Simulation summary

Li4Al3NbO8 in P3m1; TASK; calculated band gap 1.14 eV
rock-salt BaSe in Fm-3m, temperature: 300, bands: hse06, carriers: holes, doping: 19; perturbation theory (r2SCAN); electronic permittivity, as AMSET was given it 4.8
Y3ZrO in Pm-3m; r²SCAN; net moment 0.00 μB/atom
ZnSb2 in P2_1/c; r²SCAN; energy of formation -0.10 eV/atom
PdCrF6 in P-1; r2SCAN+U; bulk modulus 50 GPa
ZrSn3O8 in Immm, temperature: 300; Boltzmann equation in PET-MAD, on a structure that the potential relaxed and DFT didn't; mean lattice thermal conductivity at 300 K by the Boltzmann equation in a learned potential 28.39 W/(m K); lattice thermal conductivity in its best direction at 300 K by the Boltzmann equation in a learned potential 36.90 W/(m K); lattice thermal conductivity in its worst direction at 300 K by the Boltzmann equation in a learned potential 24.01 W/(m K); ratio of the best direction's lattice thermal conductivity to the worst's at 300 K by the Boltzmann equation in a learned potential 1.54; mean lattice thermal conductivity with one isotope of each element at 300 K by the Boltzmann equation in a learned potential 29.53 W/(m K); mean width of the phonons, as a share of their frequency, at 300 K by the Boltzmann equation in a learned potential 1.00 %
GeSb4Te6I2 in C2221; r²SCAN; bulk modulus 20 GPa
AlSbO4 in P2_1/c; r²SCAN; energy of formation -2.30 eV/atom
Mg2TiCl6 in P-31m, temperature: 300, grain: 20; r2SCAN+U+rVV10; share of the heat-carrying phonons' scattering that is by four-phonon collisions at 300 K by the Boltzmann equation in r2SCAN+U 7.4 %; free path beyond which half of the heat is carried at 300 K by the Boltzmann equation in r2SCAN+U 21.0 nm
Ca2OBr2 in Pnma; r²SCAN; volume 25.9 Å³/atom
Cu2GeO3 in Ama2; HSE; energy of formation -1.04 eV/atom
RuInGa2 in P4_2nm; r2SCAN+rVV10; volume 19.1 Å³/atom